Simulation summary

Calculations on Mg1 O6 Sb2 in P4_2/mnm, no. 136 (temperature: 300) with Boltzmann equation in PET-MAD, on a structure that the potential relaxed and DFT didn't yield an average phonon thermal conductivity at room temperature from Boltzmann transport with an ML potential of 27.31 W/m·K, a κ_L along the highest-κ_L direction (BTE, MLIP, 300 K) of 29.80 W/m·K, a MLIP-BTE phonon thermal conductivity at room temperature, minimised over all directions of 26.07 W/m·K, a lattice thermal conductivity anisotropy ratio κ_max/κ_min at room temperature (BTE, machine-learned potential) of 1.14, an average lattice thermal conductivity without isotope scattering at room temperature from the Boltzmann transport equation with a machine-learned interatomic potential of 27.72 W/m·K and an average phonon linewidth as a percentage of frequency at room temperature from a BTE calculation with a machine learning potential (MLP) of 0.75 %.

With DFT-r2SCAN, we obtain for Cu1 Li3 S8 in P2_1/c, no. 14 a maximum local moment m_max of 0.10 Bohr magnetons, a saturation magnetization of 0.07 T and an abs((N_↑ − N_↓)/(N_↑ + N_↓)) at E_F of 49 %.

Calculations on N4 O8 Ta4 Ti1 Zr1 in P-1, no. 2 with evGW0 yield a calculated band gap of 3.73 eV.

Calculations on Dy1 N3 W1 in Pna2_1, no. 33 with DFT-HSE06 (remark: 4f levels left out) yield a calculated minimum direct band gap of 2.22 eV.

Calculations on Sb3 Te5 Y4 in Pmm2, no. 25 with r²SCAN+rVV10 yield a mass density of 6.67 g/cm3, an energy above the convex hull of competing phases of 30 meV/atom, a cohesive energy (E_coh) of 4.52 eV/atom and a DOS at the Fermi level of 0.15 per eV per atom.

Calculations on cubic double perovskite Ba2MgWO6 with a fit to the RPA's screening (on r²SCAN's bands) yield a range-separation parameter of 1.44 Å⁻¹.

With DFT-r2SCAN, we obtain for Na2PtIn in P63/mmc a mass density of 6.60 g/cm3, an energy above the convex hull of competing phases of 10 meV/atom, a cohesive energy (E_coh) of 2.93 eV/atom and a DOS at the Fermi level of 0.39 per eV per atom.

Calculations on La2 O2 Te1 in I4/mmm, no. 139 (temperature: 300) with DFT-r2SCAN yield a r2SCAN-BTE phonon thermal conductivity at room temperature, maximised over all directions of 9.59 W/m·K, a mean κ_lat at room temperature with no phonon–isotope scattering (r2SCAN phonon BTE) of 7.83 W/m·K, a r2SCAN BTE 4ph share of heat-carrying phonon scattering at room temperature of 13.6 %, a thermal-conductivity-weighted median phonon mean free path at room temperature from r2SCAN BTE calculations of 25.5 nm, a lattice thermal conductivity κ_a at room temperature from r2SCAN BTE calculations of 9.59 W/m·K and a b-axis lattice thermal conductivity at room temperature from the Boltzmann transport equation with r2SCAN of 9.59 W/m·K.

With DFT-r2SCAN, we obtain for BeSiP2 in Pca21 an incompressibility of 99 GPa.

Calculations on Cd1 Ge1 In2 N4 in I-42m, no. 121 (temperature: 300, grain: 20, mass of: Ge, mass: 114.8) with Boltzmann equation in r²SCAN+rVV10, with Ge's mass set to 114.8 yield an average lattice thermal conductivity at room temperature for a grain size of 20 nm (BTE, r2SCAN, atomic mass of one element modified) of 6.55 W/m·K.

Calculations on O3 Ti1 V1 in R32, no. 155 with r²SCAN+U yield a calculated band gap of 0.78 eV.

With DFT-r2SCAN, we obtain for ZrSnO4 in P2/c an incompressibility of 183 GPa.

With Boltzmann equation in PET-OMat, on a structure that the potential relaxed and DFT didn't, we obtain for Mg8 Mn2 Ni3 O13 in P-1, no. 2 (temperature: 300) (remark: without scattering by spins) a κ_L along b at room temperature (BTE, MLIP) of 10.12 W/m·K and a lattice thermal conductivity along the c axis at room temperature (BTE, MLIP) of 8.49 W/m·K.

With DFT-r2SCAN, we obtain for Hf1 N8 Sc5 Ti2 in P2/m, no. 10 an incompressibility of 239 GPa.

Calculations on tetrarooseveltite (BiAsO4) with r²SCAN+rVV10 yield a calculated minimum direct band gap of 3.65 eV.

With AMSET without the carriers' screening of phonons (r²SCAN's bands fitted to HSE06's, with spin-orbit coupling), we obtain for Cd1 Cu4 S8 Sn2 Zn1 in P-42m, no. 111 an n-type carrier mobility at 600 K computed with AMSET of 209 cm²/Vs, a peak n-type thermoelectric power factor S²σ at 600 K from AMSET of 7.7 μW/(cm K²), an AMSET-predicted Seebeck coefficient α at 600 K for 10¹⁹ cm⁻³ electron doping of -181 uV/K, a zT_max (n-type, 600 K, assumed κ_lat) of 0.36, an electron mobility μ_e at 600 K along the second-highest-mobility axis (AMSET) of 203 cm²/Vs and an inverse electron lifetime due to polar phonons in the impurity-free crystal at 600 K of 38.7 per ps.